Simulation summary

formula, space group, system, theory, remark, result
cubic hafnium cobalt carbide (Hf2Co6C), Fm-3m, antiferromagnetic order between adjacent (111) planes, HLE17, -, electronic density of states near the Fermi level (within about 0.2 eV) 0.640 states/eV per atom; maximum local spin moment 0.602 μ_B
monoclinic Sn3Cd3S2Te4, Pm, -, DFT (PBEsol), -, average first-shell bond length around the Cd site 2.963 angstrom
monoclinic tantalum niobium carbide (Ta2Nb2C5), Cm, -1.2% biaxial strain parallel to (001), PET-OMat-S (machine-learned potential), -, atomic volume 12.0 Å3/atom
monoclinic TiZr2Se3Te2S, Cm, -, HSE06+D3(BJ), -, calculated E_g 0.00 eV
orthorhombic Cr3BP, Cmcm, -, SevenNet-0 (machine-learned potential), doubtful: it relaxed to a cell whose proportions differ from the given one's by over 8%, atomic volume 10.3 Å3/atom
monoclinic Rh5Co intermetallic, P2/m, 120° spin spiral, DFT-LDA, -, magnetic moment 0.00 μB/atom
tetragonal Ti2Co3Ni2Al3 intermetallic, P4mm, uniaxial [100] strain of +4.5%, r2SCAN meta-GGA, -, electronic density of states near the Fermi level (within about 0.2 eV) 0.504 states/eV per atom; spin polarization near the Fermi level 35.16 %; maximum local spin moment 1.309 μ_B
monoclinic VNbCN, C2/m, at 6 GPa, PET-MAD-S 1.6 (machine-learned potential), -, atomic volume 9.9 Å3/atom